Within harmonic transition-state theory on RPBE//rev-vdW-DF2, the reaction Mo(C6H6)* → Mo(cyclo[CCHCHCHCHCH])* + H* on Mo(321) (remark: the barrier may be far too high, as the path may not begin at the reactant's lowest pose) is found to have a lg(k_fwd/s⁻¹) at 200 °C of 7.5, a lg(k_fwd/s⁻¹) at 300 °C of 8.6, a lg(k_fwd/s⁻¹) at 400 °C of 9.4 and a common logarithm of the rate constant of the back reaction in s⁻¹ per site, at 300 °C and unit coverages of 4.4.
the surface reaction CH3CH(CH3)OH_ads → CH3CH(CH3)O_ads + H_ads on single-crystal Ru(0001) was studied in harmonic transition-state theory on RPBE//rev-vdW-DF2, where its lg(k_fwd/s⁻¹) at 200 °C equals 5.9, its lg(k_fwd/s⁻¹) at 300 °C equals 7.1, its lg(k_fwd/s⁻¹) at 400 °C equals 7.9, its common logarithm of the rate constant of the back reaction in s⁻¹ per site, at 300 °C and unit coverages equals 2.3 and its log₁₀ of the surface reaction probability per collision from the gas phase at 300 °C equals -9.6.